DFT results

An In atom (neighbours O at 2.06, 2.08, 2.09, 2.17 and 2.28 Å; nearest metal Zn at 3.12 Å; 6.07 Å from the defect) at an O vacancy holding one H (charge 0; as H on metal; the missing O was bonded to 2 In and 1 Ga; nearest metals Ga at 1.9 Å, In at 2.3 Å, In at 2.4 Å, In at 2.9 Å and Ga at 3.2 Å) in amorphous InGaZnO4 of low density (5.24 g/cm³) was studied in r2SCAN (remark: not checked against measurements; a learned potential made the glass; this method's Ga and In couplings were 30 to 70% too small in two measured radicals; the isotropic part lacks core polarization; this form is never the stable one in HSE06), where its isotropic ¹¹⁵In hyperfine coupling equals 136 MHz, its principal ¹¹⁵In hyperfine value (smallest in size) equals 134 MHz, its principal ¹¹⁵In hyperfine value (middle in size) equals 135 MHz and its principal ¹¹⁵In hyperfine value (largest in size) equals 140 MHz.